Measurements on NiP2 (C2/c) find an optical gap of 0.73 eV (300 K, direct) and an optical gap of 0.73 eV (298 K). We ran DFT-HSE06 on monoclinic nickel diphosphide and found that its computed smallest valence-to-conduction band separation at the same k-point is 1.50 eV and its computed Eg^SOC is 1.20 eV.
When C16H20S2Si2 in P21/c is calculated with DFT-HSE06, the computed smallest valence-to-conduction band separation at the same k-point is 3.00 eV and the computed Eg^SOC is 2.99 eV.
We ran DFT-HSE06 on Tl3Ce2NpSe6 in #12 and found that its computed smallest valence-to-conduction band separation at the same k-point is 2.49 eV.
We ran r2SCAN+rVV10 on Rb2HfBr5F in #107 and found that its computed smallest valence-to-conduction band separation at the same k-point is 3.47 eV and its computed Eg^SOC is 3.33 eV.
We ran r2SCAN+rVV10 on Rb3Ce2BiSe6 in #12 and found that its computed smallest valence-to-conduction band separation at the same k-point is 1.07 eV and its computed Eg^SOC is 0.81 eV.
When KNaHfF6 in #163 is calculated with DFT-HSE06, the computed smallest valence-to-conduction band separation at the same k-point is 9.46 eV, the computed Eg^SOC is 9.41 eV and the computed minimum direct band gap with spin-orbit coupling is 9.45 eV.
We ran DFT-HSE06 on KLiSrBr4 in #11 and found that its computed smallest valence-to-conduction band separation at the same k-point is 5.36 eV and its computed Eg^SOC is 5.29 eV.
When BaI2 (barium iodide) in #189 is calculated with GW (G₀W₀@r2SCAN), the computed smallest valence-to-conduction band separation at the same k-point is 4.96 eV, the QP weight at the VBM is 0.80, the quasiparticle weight at the conduction band minimum is 0.83, the computed Eg^SOC is 4.61 eV and the computed minimum direct band gap with spin-orbit coupling is 4.61 eV.
When NaPuO(AsO4) in #15 is calculated with DFT-HSE06, the computed smallest valence-to-conduction band separation at the same k-point is 2.87 eV.
When TbHoO2(CN2) in #156 is calculated with DFT-HSE06 (remark: 4f levels left out), the computed smallest valence-to-conduction band separation at the same k-point is 5.18 eV.
We ran DFT-HSE06 on Pb2RuCl8 in C2/m and found that its computed smallest valence-to-conduction band separation at the same k-point is 1.90 eV.
When Ag2RhF6 in #136 is calculated with DFT-HSE06, the computed smallest valence-to-conduction band separation at the same k-point is 0.96 eV.
We ran DFT-HSE06 on CsFeInCl6 in #5 and found that its computed smallest valence-to-conduction band separation at the same k-point is 3.55 eV.
When Ba3EuRu2O9 in #194 is calculated with DFT-HSE06, the computed smallest valence-to-conduction band separation at the same k-point is 1.21 eV.
When In2WO6 in Pnnm is calculated with DFT-HSE06, the computed smallest valence-to-conduction band separation at the same k-point is 3.90 eV, the computed Eg^SOC is 3.88 eV and the computed minimum direct band gap with spin-orbit coupling is 3.88 eV.
When NaCeSiS4 in #11 is calculated with DFT-r2SCAN, the computed smallest valence-to-conduction band separation at the same k-point is 0.97 eV.
When KTl2USe4 in #10 is calculated with r2SCAN+rVV10, the computed smallest valence-to-conduction band separation at the same k-point is 0.61 eV and the computed Eg^SOC is 0.28 eV.
When AlVSbO6 in P42nm is calculated with DFT-HSE06, the computed smallest valence-to-conduction band separation at the same k-point is 3.35 eV and the computed Eg^SOC is 3.10 eV.
When NaLiSbCl6 in P-31c is calculated with DFT-HSE06, the computed smallest valence-to-conduction band separation at the same k-point is 2.62 eV and the computed Eg^SOC is 0.80 eV.
We ran DFT-HSE06 on Ba3Y2OsO9 in #164 and found that its computed smallest valence-to-conduction band separation at the same k-point is 1.16 eV.
We ran DFT-HSE06 on KGeClF2 in #11 and found that its computed smallest valence-to-conduction band separation at the same k-point is 4.71 eV and its computed Eg^SOC is 4.66 eV.
We ran DFT-HSE06 on CsMg3ZnP3 in #25 and found that its computed smallest valence-to-conduction band separation at the same k-point is 2.11 eV and its computed Eg^SOC is 1.97 eV.
We ran DFT-HSE06 on Cu2FeSiS4 in #121 and found that its computed smallest valence-to-conduction band separation at the same k-point is 2.63 eV.
We ran DFT-HSE06 on Na3Ac2PuSe6 in #12 and found that its computed smallest valence-to-conduction band separation at the same k-point is 2.88 eV.
We ran DFT-HSE06 on Rb6CaCl8 in #148 and found that its computed smallest valence-to-conduction band separation at the same k-point is 6.23 eV and its computed Eg^SOC is 6.17 eV.
We ran DFT-HSE06 on TaP2O7 in #4 and found that its computed smallest valence-to-conduction band separation at the same k-point is 1.74 eV.
When Cs2Te2O5 in #61 is calculated with DFT-r2SCAN, the computed smallest valence-to-conduction band separation at the same k-point is 3.14 eV and the computed Eg^SOC is 2.95 eV.
We ran r2SCAN+U on CoNb2O6 (cobalt niobate) in #12 and found that its computed smallest valence-to-conduction band separation at the same k-point is 2.03 eV.
In experiments on Cu2O (Pn-3m), the band gap is 2.1 eV (298 K). We ran DFT-r2SCAN on Cu2O (dicopper oxide) in #141 and found that its computed smallest valence-to-conduction band separation at the same k-point is 0.64 eV.
When TaMnRuGe in F-43m is calculated with DFT-HSE06, the computed smallest valence-to-conduction band separation at the same k-point is 1.44 eV, the computed Eg^SOC is 0.56 eV and the computed minimum direct band gap with spin-orbit coupling is 1.40 eV.
We ran DFT-HSE06 on Ca3C3Cl2 in #63 and found that its computed smallest valence-to-conduction band separation at the same k-point is 2.08 eV and its computed Eg^SOC is 2.00 eV.
We ran DFT-HSE06 on InCrO4Cl in C2/m and found that its computed smallest valence-to-conduction band separation at the same k-point is 3.73 eV and its computed Eg^SOC is 3.61 eV.